Simulation summary

With PBEsol, we obtain for N-site O (O_{N}) (next to 3 Si) in Ge₃N₈Si₃ in #174 (site fraction 1/16) (remark: doubtful) a total spin magnetic moment of the cell of 0.498 μ_B and a largest atomic spin magnetic moment of 0.022 μ_B.
Measurements on BeTe (F-43m) find a smallest direct gap of 4.2 eV. Calculations on BeTe in F-43m with HSE06@PBE yield a calculated minimum vertical band gap of 4.435 eV.
With AM05, we obtain for a CMoNZr(112̄0) slab in #156 (9.0 Å slab) a DOS within ~0.2 eV of EF of 0.475 states/eV per atom.
With PBE, we obtain for a sheet of HfSn2Se6 in C2/m (2 layers) an effective mass of electrons of 0.77 m0.
With r2SCAN+rVV10, we obtain for CoIr₃Mn₄Si₄ in #6 a calculated band gap Eg of 0.0 eV.
Calculations on CRe₂SiY in #63 with r2SCAN yield a DOS within ~0.4 eV of EF of 0.470 states/eV per atom.
Calculations on AuCu₂Sn₃ in #12 with PBEsol yield a ΔHf of -0.1 eV atom⁻¹.
With PW91, we obtain for the (001) surface of TiPtSi in Pnma (7.4 Å film) an E_vac − EF of 4.0 eV.